Computed values

r²SCAN+rVV10 predicts that a single Cu adatom on a single pseudomorphic layer of Pd on Mo(110) (remark: not checked against measurements; the added element's arrangement is assumed) has a surface migration energy by the hopping mechanism, easiest direction of 0.319 eV.

r²SCAN+rVV10 gives a single Mo adatom on one layer of pseudomorphic Au on Ru(0001) (remark: not checked against measurements; the added element's arrangement is assumed) a surface migration energy by the hopping mechanism, easiest direction of 0.034 eV.

RPBE gives a single Nb adatom on one layer of pseudomorphic Nb on Ta(110) (remark: not checked against measurements; functionals disagree on its spin; the added element's arrangement is assumed) a surface migration energy by the hopping mechanism, easiest direction of 0.277 eV.

r²SCAN+rVV10 predicts that isolated W_ad on Cu(111) (biaxial tension, ε = 3%) (remark: not checked against measurements) has a surface migration energy by the hopping mechanism, easiest direction of 0.018 eV.

r²SCAN+rVV10 predicts that a single Rh adatom on Rh(111) with 3% in-plane biaxial compression (remark: not checked against measurements; the program warned about an electronic state; the slab's magnetism may be an artefact) has a surface migration energy by the hopping mechanism, easiest direction of 0.131 eV.

rev-vdW-DF2 gives a single F adatom on clean tetragonal W<sub>2</sub>N(001) (β-Mo<sub>2</sub>N structure) (remark: the same calculation in r2SCAN+rVV10 missed its lab check on barriers; the surface is metastable, as it has a lower form) a surface migration energy by the hopping mechanism, easiest direction of 0.630 eV.

rev-vdW-DF2 gives a single Al adatom on bare TiN(111), ending in Ti (remark: the same calculation in r2SCAN+rVV10 missed its lab check on barriers; the program warned about an electronic state) a surface migration energy by the hopping mechanism, easiest direction of 0.179 eV.

r²SCAN+rVV10 predicts that a single Ru adatom on the Co(0001) surface alloy with 25 at.% Mg in the outermost layer (remark: not checked against measurements; the added element's arrangement is assumed) has a surface migration energy by the hopping mechanism, easiest direction of 1.278 eV and an E<sub>exch</sub>, barrier for swapping with a top-layer atom of 1.449 eV.

RPBE predicts that an isolated Ru adatom on W(110) under 3% biaxial compressive strain (remark: not checked against measurements) has a surface migration energy by the hopping mechanism, easiest direction of 0.843 eV.